Calculated properties

Within r2SCAN with HSE06's shift, amorphous Ga66Sn25W9 oxide (remark: a learned potential made the glass) is found to have a calculated optical band gap E_g from the Tauc plot of 3.49 eV and a n at 633 nm of 1.952.
Within r2SCAN with HSE06's shift, Ge₅Se₁₆S₇₉ glass (remark: a learned potential made the glass; this method failed a lab check: Tauc gap, between like materials) is found to have a calculated optical band gap E_g from the Tauc plot of 2.24 eV.
La₀.₈Zr₀.₂O₁.₂₈₆N₀.₂₀₉ glass was studied in r2SCAN with HSE06's shift (remark: a learned potential made the glass), where its calculated optical band gap E_g from the Tauc plot equals 3.56 eV and its n at 633 nm equals 2.202.
77.3SnO₂·22.7Al₂O₃ glass was studied in r2SCAN with HSE06's shift (remark: a learned potential made the glass), where its calculated optical band gap E_g from the Tauc plot equals 2.86 eV and its n at 633 nm equals 1.940.
Within r2SCAN with HSE06's shift, 70.1SiO₂·29.9Al₂O₃ glass (remark: a learned potential made the glass) is found to have a calculated optical band gap E_g from the Tauc plot of 6.32 eV and a n at 633 nm of 1.548.
As₁₈Se₈₂ glass was studied in r2SCAN with HSE06's shift (remark: a learned potential made the glass; this method failed a lab check: Tauc gap, between like materials), where its calculated optical band gap E_g from the Tauc plot equals 1.51 eV.
46.2HfO₂·22.3Ta₂O₅·19.2Al₂O₃·12.3Sc₂O₃ glass was studied in r2SCAN with HSE06's shift (remark: a learned potential made the glass), where its calculated optical band gap E_g from the Tauc plot equals 4.97 eV and its n at 633 nm equals 2.022.
72.2SiO₂·24.7ZnO·3.1Al₂O₃ glass was studied in r2SCAN with HSE06's shift (remark: a learned potential made the glass), where its calculated optical band gap E_g from the Tauc plot equals 4.95 eV and its n at 633 nm equals 1.532.
Within r2SCAN with HSE06's shift, amorphous Si38Al37Zr25 oxynitride with 33% N (remark: a learned potential made the glass) is found to have a calculated optical band gap E_g from the Tauc plot of 4.03 eV and a n at 633 nm of 1.954.
70.9Nb₂O₅·29.1PbO glass was studied in r2SCAN with HSE06's shift (remark: a learned potential made the glass), where its calculated optical band gap E_g from the Tauc plot equals 4.07 eV.
Within r2SCAN with HSE06's shift, 33.3Al₂O₃·66.7SrO glass (remark: a learned potential made the glass) is found to have a calculated optical band gap E_g from the Tauc plot of 4.79 eV and a n at 633 nm of 1.712.
Within r2SCAN with HSE06's shift, 65.4HfO₂·23.5La₂O₃·11.1ZrO₂ glass (remark: a learned potential made the glass) is found to have a calculated optical band gap E_g from the Tauc plot of 5.46 eV and a n at 633 nm of 2.079.
Within r2SCAN with HSE06's shift, amorphous Al72Si28 oxynitride with 16% N (remark: a learned potential made the glass) is found to have a calculated optical band gap E_g from the Tauc plot of 5.28 eV and a n at 633 nm of 1.702.
62.8SnO₂·16MgO·14.9ZnO·6.4In₂O₃ glass was studied in r2SCAN with HSE06's shift (remark: a learned potential made the glass), where its calculated optical band gap E_g from the Tauc plot equals 2.39 eV and its n at 633 nm equals 2.037.
88.7Ta₂O₅·11.3HfO₂ glass was studied in r2SCAN with HSE06's shift (remark: a learned potential made the glass), where its calculated optical band gap E_g from the Tauc plot equals 4.67 eV and its n at 633 nm equals 2.106.
amorphous Al70Ba30 oxynitride with 30% N was studied in r2SCAN with HSE06's shift (remark: a learned potential made the glass), where its calculated optical band gap E_g from the Tauc plot equals 3.96 eV and its n at 633 nm equals 1.850.